Mg$_{2}$NF(001)/Pb$_{2}$ZrTiO$_{6}$(110) [perovskite (100)] heterostructure; r2SCAN+rVV10 with HSE06 band edges; barrier height for holes going from Mg$_{2}$NF to Pb$_{2}$ZrTiO$_{6}$: 0.20 eV
hexagonal NbN(10$\bar{1}$0)/La$_{2}$O$_{2}$Se(01$\bar{1}$1) interface; r2SCAN+rVV10 with HSE06 band edges (remark: this method failed a lab check: a barrier's change between two metals on one substrate); E$_{c}$ − E$_{F}$ at the interface: 1.68 eV; E$_{F}$ − E$_{v}$ at the interface: 1.58 eV
YRh$_{2}$/SiGe(001) stack; r2SCAN with HSE06 band edges (remark: this method failed its lab check); E$_{c}$ − E$_{F}$ at the interface: 0.37 eV; E$_{F}$ − E$_{v}$ at the interface: 0.67 eV
Te(10$\bar{1}$0) with a NaLuS$_{2}$(10$\bar{1}$4) overlayer; r2SCAN+rVV10; work of separation: 0.31 J/m^2; shortest nearest-neighbor distance across the interface: 3.10 Å; interface dipole potential step ΔV: -0.22 eV
ZnAl$_{2}$Se$_{4}$(100) with a TaIr$_{3}$(100) overlayer; r2SCAN+rVV10; shortest nearest-neighbor distance across the interface: 2.39 Å; interface dipole potential step ΔV: -1.04 eV
Im-3m Mo(110) on C2/c Ta2O5(110); r2SCAN+rVV10 (remark: this method failed a lab check: work of separation); work of separation: 1.63 J/m^2
Fm-3m ZrO2(110) on Im-3m Mo(110); r2SCAN+rVV10 (remark: it rests on a soft mode; this method missed its lab check); static ε$_{zz}$ of the film (z along the normal): 38.1
PbO(100) with a BaSb$_{2}$O$_{6}$(11$\bar{2}$0) overlayer; r2SCAN+rVV10; work of separation: 0.40 J/m^2; shortest nearest-neighbor distance across the interface: 2.87 Å; interface dipole potential step ΔV: 0.16 eV
RhTe$_{2}$/Si(110) stack; r2SCAN; areal energy density of the interface: 0.41 J/m^2
ZnGeAs$_{2}$(101) with a CuInSe$_{2}$(101) overlayer, coincidence cell 2; r2SCAN+rVV10; work of separation: 0.81 J/m^2; distance between the closest film and substrate atoms: 2.45 Å; interfacial dipole shift: 0.04 eV
WS$_{2}$(0001) with a Zn$_{2}$PN$_{3}$(100) overlayer; r2SCAN+rVV10; work of separation: 0.43 J/m^2; shortest nearest-neighbor distance across the interface: 2.82 Å; interface dipole potential step ΔV: 0.38 eV
a-Al$_{2}$O$_{3}$–crystalline Ti$_{3}$ZrN$_{4}$ interface, with 2 interfacial O atoms per nm²; r2SCAN (remark: a learned potential made the glass); electrode work function (WF) after interface cleavage: 4.208 eV; rigid work of separation: 2.560 J/m^2
BaNiF$_{6}$(10$\bar{1}$0) with a SrO$_{2}$(001) overlayer; r2SCAN+rVV10; work of separation: 0.71 J/m^2; shortest nearest-neighbor distance across the interface: 2.42 Å; interface dipole potential step ΔV: -2.16 eV
a-ZrO$_{2}$–Pt$_{3}$Be interface; r2SCAN (remark: a learned potential made the glass); electrode work function (WF) after interface cleavage: 4.994 eV; rigid work of separation: 2.049 J/m^2
Cmce Ga(001) on P4/nmm SnO(001); r2SCAN+rVV10 with HSE06 band edges (remark: this method failed a lab check: a barrier's change between two metals on one substrate); E$_{c}$ − E$_{F}$ at the interface: -0.22 eV; E$_{F}$ − E$_{v}$ at the interface: 0.47 eV
Ba$_{2}$PbO$_{4}$(001) with a PaAs$_{2}$(001) overlayer; r2SCAN+rVV10; shortest nearest-neighbor distance across the interface: 1.90 Å; interface dipole potential step ΔV: 1.89 eV